Calculations on a substitutional nitrogen impurity (N_O) in amorphous In-Ga-Zn-O of composition In:Ga:Zn = 1:4:1 (substituting for O that had Ga neighbors at 1.85, 1.90 and 2.13 Å and one Zn at 2.20 Å, Fermi energy at the conduction band edge, with respect to ½N2 and ½O2) with HISS (remark: a learned potential made the glass; not checked against measurements, and a related check on crystals missed; a single hole may be bound too weakly; one site in one model) yield an E_form, charge state 0 of 4.74 eV.
Calculations on CH3C(O)2CC(C)O adsorbed on Mo(110) with optB88-vdW//rev-vdW-DF2 (remark: the same calculation in rev-vdW-DF2 missed its lab check; some starts fell apart, so it may be short-lived) yield a formation energy (gas-phase references: CH4, H2O, H2) of 3.60 eV.
With DFT-r2SCAN, we obtain for interstitial fluorine in amorphous indium gallium oxide (In:Ga = 2:1) (fluoride site at q = -1, F–In bond lengths 2.25, 2.25 and 2.42 Å, EF at the CBM, referenced to ½F2) (remark: a learned potential made the glass; not checked against measurements; one site in one model) an E_form, charge state -1 of -2.96 eV.
Calculations on Al(CH3CH(CH2)CH3)I bound to the Al termination of Al3Ti(110) with rev-vdW-DF2 (remark: this method missed its lab check; some starts fell apart, so it may be short-lived) yield a formation energy (reference phases: Al(s), CH4(g), HI(g), H2(g)) of 0.07 eV.
Calculations on CHC on Si-terminated h-MoSi2(10-11) with optB88-vdW//rev-vdW-DF2 (remark: the same calculation in rev-vdW-DF2 missed its lab check) yield an E_form using CH4 gas and H2 gas as references of 2.29 eV.
With rev-vdW-DF2, we obtain for CHCHC adsorbed on Sc/Si-terminated ScSi(010) (axes c < a < b) (remark: this method missed its lab check) an E_form using CH4 gas and H2 gas as references of 3.44 eV.
Calculations on SiHOC(CH3)(CHC(CH3)(O)) adsorbed on the Ru (10-11) facet with rev-vdW-DF2 (remark: this method missed its lab check; some starts fell apart, so it may be short-lived) yield a formation energy (gas-phase reference states: CH4, H2O, SiH4, H2) of 1.55 eV.
With RPBE//rev-vdW-DF2, we obtain for MoO2(HCl)(NH) on Mo/N-terminated β-Mo2N(001) (remark: the same calculation in rev-vdW-DF2 missed its lab check; some starts fell apart, so it may be short-lived) a ΔEf (vs. Mo(s), HCl(g), NH3(g), H2O(g), H2(g)) of -1.44 eV.
With optB88-vdW//rev-vdW-DF2, we obtain for dmap adsorbed on Ni/Si-terminated NiSi(010) (axes b < a < c) (dmap: 1-dimethylamino-2-propoxide) (remark: the same calculation in rev-vdW-DF2 missed its lab check) a formation energy (gas-phase reference states: CH4, H2O, NH3, H2) of 2.19 eV.
With optB88-vdW//rev-vdW-DF2, we obtain for Ti(CH3CH(CH2)CH3)I3 adsorbed on Al-terminated γ-TiAl(110) (remark: the same calculation in rev-vdW-DF2 missed its lab check) a formation energy (reference phases: Ti(s), CH4(g), HI(g), H2(g)) of -3.42 eV.
Calculations on oxygen vacancy near the a-ZrO2/a-Al2O3 interface (in a-ZrO2 4.2 Å from interface 1, at a site bound to 3 Zr, Fermi energy at the a-ZrO2 valence-band edge, against the isolated O2 molecule) with HISS (remark: one site in one model; a nearby site is lower; a lower state of another sort isn't counted; a lower structure may be missing; not checked against measurements) yield an E_form(q = +2) of -3.26 eV.
With rev-vdW-DF2, we obtain for CH3NC(CH3)(O)NCH3 adsorbed on the Rh(111) surface (remark: this method missed its lab check) a formation energy (gas-phase reference states: CH4, NH3, H2O, H2) of 4.16 eV.
Calculations on one added water molecule (whole or as two hydroxyls) in amorphous InGaZnO4 (at a site beside a void where it rests at charge 0 as two hydroxyls, with O bonded to Ga at 1.96 Å, Zn at 2.12 Å, In at 2.40 Å, and O bonded to Ga at 1.98 Å, Zn at 1.99 Å, Fermi level at the conduction band minimum, against water vapour) with HISS (remark: a learned potential made the glass; not checked against measurements, and a related check on crystals missed; without dispersion; one site in one model) yield an E_form, charge state 0 of -0.97 eV.
Calculations on Ti(CH3NCH2) on the mixed silicon/titanium-terminated Ti5Si3 (0001) surface with rev-vdW-DF2 (remark: this method missed its lab check) yield a formation energy (reference phases: Ti(s), CH4(g), NH3(g), H2(g)) of -0.01 eV.
Calculations on CCHCHCCCHCC adsorbed on Ir(211) with optB88-vdW//rev-vdW-DF2 (remark: the same calculation in rev-vdW-DF2 missed its lab check) yield an E_form using CH4 gas and H2 gas as references of 9.05 eV.
With HSE06 (relaxed in HSE06), we obtain for fluorine incorporated in place of oxygen in an amorphous In-Zn-O network (In-to-Zn ratio of 1 to 2) (substituting for O that had Zn neighbors at 1.92, 1.99 and 2.08 Å and one In at 2.10 Å, Fermi energy at the conduction band edge, with respect to ½F2 and ½O2) (remark: a learned potential made the glass; not checked against measurements; one site in one model; a lower form of another sort isn't counted) an E_form, charge state +1 of -0.93 eV.
Calculations on the +2 charge state of the peroxide created when holes self-trap in amorphous 3:2:1 In-Ga-Zn oxide (on atoms within a few Å of an O site at the VBM, initially bonded to Zn (1.89 Å), Zn (1.95 Å) and In (2.00 Å), EF at the CBM, relative to the defect-free film) with DD-PBE0 (remark: a learned potential made the glass; not checked against measurements, and a related check on crystals missed; one site in one model) yield an E_form, charge state +2 of 4.07 eV.
Calculations on fluorine incorporated in place of oxygen in an amorphous In-Ga-O network (In-to-Ga ratio of 3 to 1) (O site with bonds to Ga (1.93, 1.93 Å) and In (2.13 Å) before defect formation, εF at the CBM, μ = ½E(F2) and ½E(O2)) with DFT-HSE06 (remark: a learned potential made the glass; not checked against measurements; one site in one model) yield an E_form, charge state +1 of -1.41 eV.
Calculations on CH3NCHCH adsorbed on Co/Si-terminated CoSi(100) with optB88-vdW//rev-vdW-DF2 (remark: the same calculation in rev-vdW-DF2 missed its lab check) yield a formation energy (gas-phase references: CH4, NH3, H2) of 2.69 eV.
With HISS, we obtain for self-trapped holes (peroxide, charge state +2) in amorphous In-Ga-O (In:Ga = 1:1) (on atoms within a few Å of an O site at the VBM, initially bonded to Ga (1.82 Å), Ga (1.88 Å) and In (2.26 Å), EF at the CBM, relative to the defect-free film) (remark: a learned potential made the glass; not checked against measurements, and a related check on crystals missed; one site in one model) an E_form, charge state +2 of 4.78 eV.
With DFT-HSE06, we obtain for a water interstitial (H2O or 2 OH) in amorphous In-Ga-Zn oxide of atomic ratio In:Ga:Zn = 2:1:3 (at a site beside a void where it rests at charge 0 as two hydroxyls, with O bonded to Zn at 2.03 Å, Zn at 2.23 Å, In at 2.27 Å, and O bonded to Ga at 1.89 Å, Zn at 1.99 Å, Zn at 2.20 Å, Fermi level at the conduction band minimum, against water vapour) (remark: a learned potential made the glass; not checked against measurements, and a related check on crystals missed; without dispersion; one site in one model; includes a lasting rearrangement of the glass) an E_form, charge state 0 of -1.28 eV.
Calculations on CH3C(CH)NCHCHNC(CH)CH3 on the mixed aluminum/nickel-terminated NiAl (110) surface with rev-vdW-DF2 (remark: this method missed its lab check) yield a formation energy (gas-phase references: CH4, NH3, H2) of 8.73 eV.
Calculations on vacant O site near the junction of GeO2 with the (001) surface of Ge (depth 4.9 Å in a-GeO2 from interface 2, site with 2 Ge bonds, Fermi level at the Ge valence-band maximum, referenced to O2 molecules) with DFT-HSE06 (remark: one site in one model; not converged with the cell's size; not checked against measurements) yield an E_form(q = +2) of 3.44 eV and an E_form(q = +1) of 3.41 eV.
Calculations on a substitutional fluorine impurity (F_O) in amorphous In-Ga-Zn-O of composition In:Ga:Zn = 1:3:2 (O site with bonds to Ga (1.82, 1.88 Å) and Zn (1.94 Å) before defect formation, εF at the CBM, μ = ½E(F2) and ½E(O2)) with HISS (remark: a learned potential made the glass; not checked against measurements; one site in one model) yield an E_form, charge state +1 of 0.08 eV.
Calculations on Ru(CH3)Cl(CO)3 adsorbate on RuAl(100), Al-terminated with rev-vdW-DF2 (remark: this method missed its lab check; some starts fell apart, so it may be short-lived) yield a ΔEf (vs. Ru(s), CH4(g), H2O(g), HCl(g), H2(g)) of 3.78 eV.
With rev-vdW-DF2, we obtain for Al(dmap)Cl adsorbed on Al-terminated θ-CuAl2(001) (dmap: 1-dimethylamino-2-propoxide) (remark: this method missed its lab check) a formation energy (against Al(s), CH4(g), H2O(g), NH3(g), HCl(g) and H2(g)) of 0.36 eV.
With HISS, we obtain for a substitutional fluorine impurity (F_O) in amorphous In-Ga-Zn-O of composition In:Ga:Zn = 5:1:6 (O site with Ga–O = 1.82 Å and In–O = 2.15, 2.16 Å before defect formation, EF = E_CBM, chemical potentials from ½F2 and ½O2) (remark: a learned potential made the glass; not checked against measurements; one site in one model; may include the glass's own relaxation) an E_form, charge state +1 of -0.52 eV and an E_form, charge state -1 of 1.57 eV.
With DFT-HSE06, we obtain for interstitial F in amorphous Ga-Zn oxide (Ga:Zn = 2:1) (at a site where it rests at charge -1 as a fluoride ion, with F bonded to Ga at 1.83 Å, Zn at 2.28 Å, Fermi level at the conduction band minimum, against ½F2) (remark: a learned potential made the glass; not checked against measurements; one site in one model) an E_form, charge state -1 of -3.78 eV.
With DFT-HSE06, we obtain for interstitial-type O defect near the boundary of non-crystalline HfO2 on non-crystalline In3GaZn2O8 (5.8 Å into the amorphous In3GaZn2O8 from interface 2, bonded to 1 O at charge +2, bonded to 1 Ga + 2 In + 1 Zn at charge -2, Fermi level at the VBM of amorphous In3GaZn2O8, against O2 molecules) (remark: one site in one model; the defect moves or rebonds away from this site; not checked against measurements) an E_form(q = 0) of 1.21 eV and an E_form(q = -1) of 3.07 eV.
With RPBE//rev-vdW-DF2, we obtain for CCHCHCHC adsorbed on the Co(0001) surface (remark: the same calculation in rev-vdW-DF2 missed its lab check) an E_form using CH4 gas and H2 gas as references of 6.75 eV.
With HISS, we obtain for fluorine incorporated in place of oxygen in an amorphous In-Zn-O network (In-to-Zn ratio of 1 to 5) (site: O, original bonds: Zn 1.93/1.99/2.04/2.07 Å, Fermi level: CBM, reference states: ½F2 and ½O2) (remark: a learned potential made the glass; not checked against measurements; one site in one model; in a larger cell the conduction band may take its electrons) an E_form, charge state -1 of 1.05 eV.
With RPBE//rev-vdW-DF2, we obtain for CH2N on (131)-oriented C54 TiSi2 with a mixed Si/Ti terminating layer (crystal axes chosen so that a < b < c) (remark: the same calculation in rev-vdW-DF2 missed its lab check) a formation energy (gas-phase references: CH4, NH3, H2) of 0.97 eV.